In$_{2}$BiSb [I-42d]
functional: the relaxation of a second structure type (r2SCAN+rVV10)
DFT band gap change on transformation to the α-NaFeO$_{2}$-type structure: 0.00 eV
volume change on transformation to the α-NaFeO$_{2}$-type structure: -20.2 %

chalcopyrite silver aluminium telluride
functional: the relaxation of a second structure type (r2SCAN+rVV10)
DFT band gap change on transformation to the α-NaFeO$_{2}$-type structure: -1.71 eV
volume change on transformation to the α-NaFeO$_{2}$-type structure: -19.4 %

chalcopyrite copper gallium ditelluride
functional: the relaxation of a second structure type (r2SCAN+rVV10)
DFT band gap change on transformation to the α-NaFeO$_{2}$-type structure: -0.79 eV
volume change on transformation to the α-NaFeO$_{2}$-type structure: -17.4 %

chalcopyrite LiInTe2 [I-42d]
functional: the relaxation of a second structure type (r2SCAN+rVV10)
DFT band gap change on transformation to the α-NaFeO$_{2}$-type structure: -1.93 eV
volume change on transformation to the α-NaFeO$_{2}$-type structure: -17.7 %